Relaxed structures from a DFT study of NH3 adsorbed on Ir(211) precovered with 14.6 F per nm²

They can include metastable forms and reference structures, such as a clean host or a free molecule. Learned potentials proposed many of the starting structures, and made any amorphous part.

A slab (F16H3Ir72N), relaxed in rev-vdW-DF2 with the first 36 atoms held:
92
Lattice="10.5678 0 0 -2.1136 10.3543 0 0 0 22.5" pbc="T T F"
Ir 9.511 0.863 6
Ir 7.397 2.589 6
Ir 5.284 4.314 6
Ir 3.17 6.04 6
Ir 1.057 7.766 6
Ir -1.057 9.492 6
Ir 3.523 0 6.788
Ir 1.409 1.726 6.788
Ir -0.705 3.451 6.788
Ir 7.75 5.177 6.788
Ir 5.636 6.903 6.788
Ir 3.523 8.629 6.788
Ir 5.988 0.863 7.575
Ir 3.875 2.589 7.575
Ir 1.761 4.314 7.575
Ir -0.352 6.04 7.575
Ir 8.102 7.766 7.575
Ir 5.988 9.492 7.575
Ir 0 0 8.363
Ir 8.454 1.726 8.363
Ir 6.341 3.451 8.363
Ir 4.227 5.177 8.363
Ir 2.114 6.903 8.363
Ir 0 8.629 8.363
Ir 2.466 0.863 9.151
Ir 0.352 2.589 9.151
Ir 8.806 4.314 9.151
Ir 6.693 6.04 9.151
Ir 4.579 7.766 9.151
Ir 2.466 9.492 9.151
Ir 7.045 0 9.938
Ir 4.932 1.726 9.938
Ir 2.818 3.451 9.938
Ir 0.705 5.177 9.938
Ir -1.409 6.903 9.938
Ir 7.045 8.629 9.938
Ir 9.498 0.848 10.737
Ir 7.387 2.574 10.736
Ir 5.277 4.298 10.736
Ir 3.179 6.023 10.707
Ir 1.036 7.767 10.71
Ir -1.071 9.479 10.738
Ir 1.398 1.705 11.507
Ir 9.847 3.431 11.509
Ir 7.734 5.16 11.509
Ir 5.625 6.881 11.51
Ir 3.497 8.602 11.504
Ir 1.392 10.335 11.516
Ir 5.969 0.83 12.289
Ir 3.865 2.57 12.29
Ir 1.749 4.31 12.275
Ir -0.353 6.023 12.277
Ir 8.082 7.754 12.289
Ir 5.967 9.468 12.292
Ir 2.104 6.886 13.016
Ir 0.017 0.039 13.095
Ir 8.47 1.747 13.081
Ir 6.372 3.474 13.097
Ir 4.237 5.201 13.077
Ir 0.02 8.644 13.086
Ir 2.497 0.899 13.814
Ir 0.388 2.641 13.797
Ir 8.851 4.362 13.799
Ir 6.72 6.081 13.815
Ir 2.493 9.489 13.818
Ir 4.566 7.778 13.864
Ir 4.89 1.663 14.564
Ir 2.765 3.415 14.562
Ir 0.761 5.244 14.557
Ir 9.142 6.853 14.561
Ir 6.996 8.575 14.566
Ir 4.882 10.299 14.562
F 8.242 1.469 15.161
F 6.152 3.18 15.171
F 4.055 4.883 15.204
F -0.229 8.399 15.175
F 8.224 10.116 15.169
F 2.145 0.494 15.645
F 0.047 2.305 15.65
F 8.59 3.963 15.652
F 6.396 5.66 15.68
F 2.133 9.002 15.653
N 4.192 7.351 15.897
H 3.258 6.947 16.045
F 1.374 5.915 16.227
H 4.918 6.691 16.224
F 4.643 1.371 16.415
F 2.495 3.157 16.419
F 8.94 6.528 16.417
H 4.258 8.236 16.431
F 6.752 8.28 16.435
F 4.649 10.008 16.45

A slab (F16H3Ir72N), relaxed in rev-vdW-DF2 with the first 36 atoms held:
92
Lattice="10.5678 0 0 -2.1136 10.3543 0 0 0 22.5" pbc="T T F"
Ir 9.511 0.863 6
Ir 7.397 2.589 6
Ir 5.284 4.314 6
Ir 3.17 6.04 6
Ir 1.057 7.766 6
Ir -1.057 9.492 6
Ir 3.523 0 6.788
Ir 1.409 1.726 6.788
Ir -0.705 3.451 6.788
Ir 7.75 5.177 6.788
Ir 5.636 6.903 6.788
Ir 3.523 8.629 6.788
Ir 5.988 0.863 7.575
Ir 3.875 2.589 7.575
Ir 1.761 4.314 7.575
Ir -0.352 6.04 7.575
Ir 8.102 7.766 7.575
Ir 5.988 9.492 7.575
Ir 0 0 8.363
Ir 8.454 1.726 8.363
Ir 6.341 3.451 8.363
Ir 4.227 5.177 8.363
Ir 2.114 6.903 8.363
Ir 0 8.629 8.363
Ir 2.466 0.863 9.151
Ir 0.352 2.589 9.151
Ir 8.806 4.314 9.151
Ir 6.693 6.04 9.151
Ir 4.579 7.766 9.151
Ir 2.466 9.492 9.151
Ir 7.045 0 9.938
Ir 4.932 1.726 9.938
Ir 2.818 3.451 9.938
Ir 0.705 5.177 9.938
Ir -1.409 6.903 9.938
Ir 7.045 8.629 9.938
Ir 9.495 0.842 10.728
Ir 7.376 2.56 10.727
Ir 5.269 4.297 10.727
Ir 3.155 6.014 10.726
Ir 1.042 7.746 10.718
Ir -1.079 9.471 10.726
Ir 1.393 1.717 11.501
Ir 9.852 3.441 11.501
Ir 7.743 5.164 11.496
Ir 5.627 6.887 11.497
Ir 3.521 8.603 11.466
Ir 1.384 10.351 11.465
Ir 6.001 0.883 12.325
Ir 3.882 2.585 12.346
Ir 1.762 4.307 12.333
Ir -0.354 6.041 12.325
Ir 8.102 7.77 12.324
Ir 5.983 9.495 12.34
Ir 0.037 0.041 13.04
Ir 8.492 1.777 13.044
Ir 6.377 3.505 13.039
Ir 4.262 5.218 13.039
Ir 2.148 6.948 13.042
Ir 0.043 8.671 13.037
Ir 2.472 9.491 13.73
Ir 2.479 0.863 13.792
Ir 0.36 2.611 13.8
Ir 8.82 4.347 13.8
Ir 4.582 7.781 13.797
Ir 6.708 6.054 13.85
Ir 4.828 1.553 14.608
Ir 2.728 3.335 14.608
Ir 0.635 5.099 14.604
Ir 9.11 6.838 14.59
Ir 6.97 8.54 14.597
Ir 4.795 10.231 14.604
F 8.19 1.442 15.082
F 6.13 3.105 15.117
F 3.998 4.898 15.12
F 1.881 6.693 15.12
F -0.131 8.352 15.113
F 8.229 10.093 15.091
F 2.154 0.418 15.641
F 0 2.185 15.637
F 8.453 3.932 15.66
F 4.216 7.375 15.69
N 6.329 5.659 15.897
H 6.197 4.649 16.028
F 3.765 2.444 16.206
F 1.656 4.189 16.207
F -0.468 5.911 16.216
H 5.471 6.174 16.161
F 5.878 9.351 16.202
F 5.793 0.622 16.251
F 8.048 7.684 16.252
H 7.114 5.979 16.476

A slab (F16H3Ir72N), relaxed in rev-vdW-DF2 with the first 36 atoms held:
92
Lattice="10.5678 0 0 -2.1136 10.3543 0 0 0 22.5" pbc="T T F"
Ir 9.511 0.863 6
Ir 7.397 2.589 6
Ir 5.284 4.314 6
Ir 3.17 6.04 6
Ir 1.057 7.766 6
Ir -1.057 9.492 6
Ir 3.523 0 6.788
Ir 1.409 1.726 6.788
Ir -0.705 3.451 6.788
Ir 7.75 5.177 6.788
Ir 5.636 6.903 6.788
Ir 3.523 8.629 6.788
Ir 5.988 0.863 7.575
Ir 3.875 2.589 7.575
Ir 1.761 4.314 7.575
Ir -0.352 6.04 7.575
Ir 8.102 7.766 7.575
Ir 5.988 9.492 7.575
Ir 0 0 8.363
Ir 8.454 1.726 8.363
Ir 6.341 3.451 8.363
Ir 4.227 5.177 8.363
Ir 2.114 6.903 8.363
Ir 0 8.629 8.363
Ir 2.466 0.863 9.151
Ir 0.352 2.589 9.151
Ir 8.806 4.314 9.151
Ir 6.693 6.04 9.151
Ir 4.579 7.766 9.151
Ir 2.466 9.492 9.151
Ir 7.045 0 9.938
Ir 4.932 1.726 9.938
Ir 2.818 3.451 9.938
Ir 0.705 5.177 9.938
Ir -1.409 6.903 9.938
Ir 7.045 8.629 9.938
Ir 9.492 0.844 10.726
Ir 7.383 2.567 10.725
Ir 5.272 4.293 10.727
Ir 3.168 6.019 10.703
Ir 1.036 7.759 10.703
Ir -1.078 9.473 10.726
Ir 1.403 1.718 11.495
Ir 9.849 3.438 11.507
Ir 7.743 5.169 11.495
Ir 5.621 6.892 11.498
Ir 3.498 8.601 11.502
Ir 1.4 10.34 11.502
Ir 5.98 0.848 12.339
Ir 3.893 2.586 12.343
Ir 1.76 4.317 12.318
Ir -0.348 6.041 12.321
Ir 8.099 7.787 12.33
Ir 5.974 9.483 12.336
Ir 0.037 0.066 13.045
Ir 8.484 1.77 13.045
Ir 6.391 3.503 13.046
Ir 4.258 5.218 13.033
Ir 2.098 6.878 13.024
Ir 0.04 8.667 13.033
Ir 2.482 0.881 13.793
Ir 0.373 2.619 13.788
Ir 8.822 4.357 13.795
Ir 6.702 6.06 13.846
Ir 4.557 7.762 13.803
Ir 2.47 9.455 13.8
Ir 4.846 1.577 14.619
Ir 2.737 3.377 14.594
Ir 0.743 5.215 14.586
Ir 9.115 6.841 14.582
Ir 6.946 8.544 14.603
Ir 4.834 10.236 14.607
F 8.224 1.45 15.093
F 6.158 3.118 15.129
F 4.052 4.88 15.123
F -0.239 8.414 15.091
F 8.203 10.106 15.089
F 2.119 0.471 15.632
F 0.037 2.265 15.645
F 2.11 8.955 15.624
F 8.524 3.986 15.678
F 4.154 7.309 15.67
N 6.338 5.671 15.898
H 6.235 4.66 16.042
F 5.84 0.679 16.229
F 3.753 2.463 16.195
F 1.724 4.366 16.195
F -0.278 6.033 16.185
H 5.466 6.163 16.161
F 8.062 7.661 16.244
F 5.864 9.315 16.228
H 7.114 6.027 16.468
